β-Si3N4 (space group P63/m), Hf on Si's site next to Si on N's site, charge +4, Cs symmetry, local vibrational mode: the 3rd highest of 4 found about its light atoms, mostly of atoms other than the defect's Si, in a phonon gap
functional: r²SCAN
remark: its lab check passed, but had no case like this; further local modes may be missing; may lie within the host's longitudinal optical band
harmonic wavenumber ν̃: 773 cm⁻¹

low quartz (SiO$_2$), C$_\text{Si}$-Sn$_\text{Si}$ complex, charge 0, C1 symmetry, local vibrational mode: the highest of 5, in a phonon gap
functional: PBEsol at r2SCAN's lattice
remark: its lab check passed, but had no case like this; the structure may be metastable in r2SCAN
harmonic wavenumber ν̃: 998 cm⁻¹

Si(001)-2×1 surface without adsorbates, gain peak (mostly the Si-H stretch of SiH bonded to three Si) in the infrared difference spectrum (after less before, reacting groups only, field normal to the surface, 20 cm-1 line width) of the step H2O(g) → OH* + H* (at the two atoms of one dimer (bare Si and bare Si)), 2.4 nm² cell
functional: r2SCAN+rVV10
remark: the product may have lower forms
band position (harmonic approximation): 2161 cm⁻¹

monoclinic HfO$_2$, C$_\text{i}$ defect, charge +2, C1 symmetry, local vibrational mode: the 3rd highest of 3, mostly of atoms other than the defect's C
functional: r²SCAN
remark: its lab check passed, but had no case like this; may lie within the host's longitudinal optical band
harmonic wavenumber ν̃: 844 cm⁻¹
harmonic frequency with ¹³C substituted for ¹²C at the defect C atom: 841 cm⁻¹

4H-SiC, P$_\text{Si}$-C$_\text{i}$ complex, 4H polytype, charge +1, Cs symmetry, local vibrational mode: the 3rd highest of 4, an asymmetric Si-C-Si stretch
functional: HSE06 at r2SCAN's lattice
remark: the ground state's spin is unsure; may lie within the host's longitudinal optical band
harmonic wavenumber ν̃: 1005 cm⁻¹

monoclinic ZrO$_2$ (space group P2$_1$/c), H$_\text{i}$ defect, charge -1, C1 symmetry, local vibrational mode: the 2nd highest of 3
functional: RPBE at r2SCAN's lattice
harmonic wavenumber ν̃: 1323 cm⁻¹

gaseous GaFCl, name: chlorofluorogallium
functional: ωB97X-D3(BJ)
harmonic vibrational frequency of mode 1 of 3 (ascending order): 153 cm⁻¹
harmonic vibrational frequency of mode 2 of 3 (ascending order): 408 cm⁻¹
harmonic vibrational frequency of mode 3 of 3 (ascending order): 664 cm⁻¹

gaseous RhOI⁻, quartet, anion of: iodooxorhodium
functional: ωB97X-D3(BJ)
harmonic vibrational frequency of mode 1 of 4 (ascending order): 92 cm⁻¹
harmonic vibrational frequency of mode 2 of 4 (ascending order): 94 cm⁻¹
harmonic vibrational frequency of mode 3 of 4 (ascending order): 177 cm⁻¹
harmonic vibrational frequency of mode 4 of 4 (ascending order): 852 cm⁻¹

corundum (Al$_2$O$_3$), Ca$_\text{Al}$-H$_\text{i}$ complex, charge +2, C1 symmetry, local vibrational mode: the highest of 2, mainly a stretch of O-H
functional: RPBE at r2SCAN's lattice
remark: rough, as the stretch pulls hard on its neighbours
harmonic wavenumber ν̃: 3190 cm⁻¹

gaseous AsF2Cl⁺, doublet, cation of: chlorodifluoroarsine
functional: ωB97X-D3(BJ)
harmonic vibrational frequency of mode 1 of 6 (ascending order): 183 cm⁻¹
harmonic vibrational frequency of mode 2 of 6 (ascending order): 229 cm⁻¹
harmonic vibrational frequency of mode 3 of 6 (ascending order): 268 cm⁻¹
harmonic vibrational frequency of mode 4 of 6 (ascending order): 472 cm⁻¹
harmonic vibrational frequency of mode 5 of 6 (ascending order): 804 cm⁻¹
harmonic vibrational frequency of mode 6 of 6 (ascending order): 819 cm⁻¹

bare Mo(110), band of the up-and-down vibration of H bonded to three Mo (mixed with the in-plane vibration of H bonded to three Mo; 2 modes per cell) at the reacting site after the step H2 → H* + H* (H2 dissociates at a bond to H), 1.1 nm² cell
functional: r2SCAN+rVV10
remark: such values missed their lab check in r2SCAN+rVV10; the product may have lower forms
intensity-weighted centroid of the harmonic frequencies: 1180 cm⁻¹
harmonic wavenumber with deuterium substituted for hydrogen: 835 cm⁻¹

beta-Ga$_2$O$_3$ (space group C2/m), N$_\text{O}$ defect, charge +2, at a 3-fold site of O, C1 symmetry, local vibrational mode: the only one, mainly a stretch of O-N
functional: PBEsol at r2SCAN's lattice
remark: its lab check passed, but had no case like this
harmonic wavenumber ν̃: 1105 cm⁻¹